First-principles data

- reaction Ir(cod)Cp(g) + 69/4 O2(g) → Ir(s) + 13 CO2(g) + 17/2 H2O(g), cod: 1,5-cyclooctadiene: rev-vdW-DF2 (remark: this method missed its lab check, putting depositions too far uphill) ZPE-uncorrected reaction energy (electronic energies only) -72.23 eV, Gibbs reaction energy at 200 °C, all gases at 1 bar each -73.93 eV, Gibbs reaction energy at 300 °C, all gases at 1 bar each -74.37 eV, Gibbs reaction energy at 400 °C, all gases at 1 bar each -74.82 eV